Computed values

tetragonal PrVO<sub>4</sub> (I4<sub>1</sub>/amd) | Boltzmann equation in r²SCAN | share of the lattice thermal conductivity that is tunnelling between modes at 300 K by the Boltzmann equation in r2SCAN: 3 % | mean lattice thermal conductivity in r2SCAN at 300 K: 9.3 W/(m K) | ratio of the best direction's lattice thermal conductivity to the worst's at 300 K by the Boltzmann equation in r2SCAN: 1.36 | lattice thermal conductivity in its worst direction at 300 K by the Boltzmann equation in r2SCAN: 8.30 W/(m K) | mean width of the phonons, as a share of their frequency, at 300 K by the Boltzmann equation in r2SCAN: 1.9 %